First-principles data

Calculations on nitrogen substituting for oxygen in amorphous indium gallium oxide with In:Ga = 3:1 (at an O site originally bonded to In at 2.15 Å, In at 2.16 Å, In at 2.17 Å, In at 2.21 Å) with r2SCAN (remark: a learned potential made the glass; not checked against measurements, and a related check on crystals missed; the RPA puts such levels lower in energy; one site in one model; includes a lasting rearrangement of the glass) yield a (+1/-1) level's depth below the conduction band minimum of 0.89 eV. Calculations on O-vacancy defect in low-density a-InGaZnO4 (5.24 g cm⁻³) (168-atom sample no. 2) with r2SCAN (remark: a learned potential made the glass; not checked against measurements; the RPA puts such levels lower in energy) yield a depth of the thermodynamic transition level ε(+2/0) below the CBM, using the most stable site for each charge of -0.16 eV.